Simulation summary

DFT (r2SCAN) run on potassium lithium neptunium sulfide KLi3Np2S6 in #12 finished: electrons per atom (filled shells, K 3p) = 6.0, band centre from the valence band top (filled shells, K 3p) = -13.01 eV, electrons per atom (filled shells, Np 6d) = 2.4, electrons per atom (filled shells, Np 5f) = 3.9, band centre from the valence band top (filled shells, Np 5f) = -0.95 eV, electrons per atom (filled shells, S 3p) = 4.7